DFT results

| crystal | space group | case | method | remark | result | experiment |
|---|---|---|---|---|---|---|
| Cd3Hg3S4Se2 | Cm | -1.6% uniaxial strain along [100] | PBEsol | - | elastic strain energy 0.944 meV per atom; longitudinal stress in uniaxial tension (+) or compression (−) -0.704 GPa | - |
| MoWS2Te2 | #156 | (0001)-plane biaxial strain: -1.5% | PBE+D3(BJ) | - | computed bandgap 0.16 eV | - |
| δ′-NbN | P63/mmc | +1% uniaxial strain along [0001] | LDA | - | computed bandgap 0.00 eV | unstrained NbN (phase not stated): band gap 0 eV (a metal, no gap) |
| Cs2Li2TeSe3 | P3m1 | at 0.5 GPa | PBE+D3(BJ) | - | average volume per atom 34.1 A^3/atom | - |
| TlSe | #194 | starting model isostructural with NiAs | PET-OMAD-S (machine-learned potential) | - | energy relative to the I4/mcm phase 26.87 meV per atom | - |
| SnTaCa2O6 | #123 | - | PBEsol | - | enthalpy of formation -2.44 eV atom⁻¹ | - |
| ZrPtSe4 | - | sheet | HSEsol | - | computed bandgap 1.48 eV | - |
| Mo4ZrTiN6 | #156 | - | PBE | - | average volume per atom 10.4 A^3/atom | - |
| orthorhombic NbKO3 | - | (100)-plane biaxial strain: +2% | HSE06@PBE | - | computed bandgap 4.08 eV | - |
| PdFe4 | #139 | - | PBEsol | - | net magnetization 2.23 Bohr magnetons per atom | - |
| AuCsSe | #63 | (001)-plane biaxial strain: +0.75% | PBEsol | - | hole effective mass (harmonic mean over directions) 0.767 m0; elastic strain energy 0.280 meV per atom; average in-plane stress (σ_xx + σ_yy)/2 (tensile > 0) 0.189 GPa | - |
| VTiHf2N4 | #99 | under 4 GPa pressure | CHGNet 0.3.0 (machine-learned potential) | - | average volume per atom 10.4 A^3/atom | - |
| MnVHf | #74 | under uniaxial strain of -2% in the [001] direction | WC | - | average DOS within approximately ±0.2 eV of the Fermi level 0.699 states/eV per atom; elastic strain energy 2.990 meV per atom; longitudinal stress in uniaxial tension (+) or compression (−) -2.954 GPa | - |
| HfSi2O6 | #21 | - | r2SCAN | doubtful | hole effective mass (harmonic mean over directions) 2.249 m0 | - |
| GeSi2N4 | Pm | +1.6% biaxial strain in the (001) plane, other dimensions held | PBE | - | m_e* 0.39 m0 | - |
| MnTaZr | #74 | -3% biaxial strain in (010), no Poisson relaxation | PBEsol | - | average DOS within approximately ±0.2 eV of the Fermi level 0.763 states/eV per atom | - |
| NbPI | #156 | - | PBE+D3(BJ) | - | average DOS within approximately ±0.2 eV of the Fermi level 0.988 states/eV per atom; mean magnitude of the group velocity on the Fermi surface 3.016 10⁵ m/s | - |
| SnBaNa2O4 | #187 | - | PBEsol | - | average DOS within approximately ±0.2 eV of the Fermi level 0.105 states/eV per atom | - |
| Al8P7As | #25 | under uniaxial strain of -1% in the [010] direction | PBE | - | m_e* 0.32 m0 | - |
| MoWTi2C4 | #12 | (001)-plane biaxial strain: +2% | r2SCAN | - | longest Ti–neighbour distance in the first coordination sphere 2.204 angstrom; relative change in the (001) interplanar spacing -0.977 % | - |
| spinel Al2CdO4 | #227 | - | PET-MAD-S 1.6 (machine-learned potential) | - | average volume per atom 10.5 A^3/atom | - |
| MgLaLiP2 | #47 | - | WC | doubtful: it includes the strain energy of another functional's geometry | enthalpy of formation -0.92 eV atom⁻¹ | - |
| Al2YLaO6 | #44 | - | r2SCAN | - | lowest optical phonon frequency at Γ (imaginary shown as negative) 28.89 cm-1 | - |
| CuS | #131 | - | r2SCAN | - | unit-cell parameter a 3.444 angstrom; unit-cell parameter c 6.017 angstrom; density ρ 4.450 g cm⁻³; mean nearest-neighbor separation 2.286 angstrom; shortest bond length from S to its first coordination sphere 2.286 angstrom; longest S–neighbour distance in the first coordination sphere 2.286 angstrom | CuS (covellite, P63/mmc): density 4.671 g/cm³ (synthetic material, specific gravity) |
| Ruddlesden–Popper Ti3La2Li2O10 | - | under 16 GPa pressure | PBEsol | - | volumetric strain -11.58 % | - |
| Pt3PdTe4 | #8 | (010)-plane biaxial strain: +2% | PBE+D3(BJ) | - | computed bandgap 0.00 eV | - |
| MoW5NbTa | #160 | (0001)-plane biaxial strain: +0.8% | r2SCAN | - | relative change in the (0001) interplanar spacing -0.702 % | - |
| Al10MoW | #149 | under 12 GPa pressure | LDA | - | average volume per atom 13.8 A^3/atom | - |
| CoPtFeMn | #47 | - | r²SCAN+rVV10 | doubtful: the average over energy may be far from the value at the Fermi level itself, and can even change the other way | average DOS within approximately ±0.4 eV of the Fermi level 0.794 states/eV per atom | - |
| ScBSb2 | P3m1 | - | MACE-MPA-0 (machine-learned potential) | doubtful: it relaxed to a cell whose proportions differ from the given one's by over 8% | lowest optical phonon frequency at Γ (imaginary shown as negative) 50.78 cm-1 | - |
| Sn2CaSrO6 | #225 | under 7.5 GPa pressure | revTPSS | - | average volume per atom 12.9 A^3/atom | - |
| B6N5P | Cm | -4.5% biaxial strain in the (001) plane, other dimensions held | rev-vdW-DF2 | doubtful | elastic strain energy 61.48 meV per atom | - |